First-principles data

With MACE-MPA-0 (machine-learned potential), we obtain for V₂CrFe (C2, monoclinic) (remark: doubtful: the cell and its end members may not have kept one structure) an energy of mixing ΔE_mix (reference states: VCr and VFe, both in space group Imma) of 19.21 meV atom⁻¹.